Computed values

| compound | symmetry | system | method | remark | volume of migration, defined as +∂Em/∂p [Å³] | rate of change of the diffusion barrier with equibiaxial tensile strain in the (001) plane, lowest value over orientations [meV/%] | strain derivative of the migration barrier for biaxial strain in the (001) plane (tensile positive), maximum over orientations [meV/%] | min. dE_m/dε over orientations (uniaxial stress ∥ [110], tensile ε > 0) [meV/%] | upper limit over orientations of the slope of hopping barrier versus tensile strain, uniaxial loading along [110] [meV/%] |
|---|---|---|---|---|---|---|---|---|---|
| zinc-blende ZnS | F-43m | In migration by the interstitial mechanism, path: the lowest for long-range travel, charge +1 | hybrid DFT (HSE06) | a rival form or path lies close; not checked against measurements | 5.2 | -27 | -7 | -70 | 51 |